TaNbV<sub>3</sub> (space group Cm), at 12 GPa | HSE12s | calculated band gap 0.0 eV